Computed values

| compound | symmetry | case | method | average distance from each atom to its closest neighbor [Å] | average nearest-neighbor distance at the 11-coordinate Zn site [Å] |
|---|---|---|---|---|---|
| Co$_{2}$Zn$_{2}$Si | P$\bar{3}$m1, trigonal | on the lattice of Co2Al2Si | DFT-r2SCAN | 2.355 | 2.627 |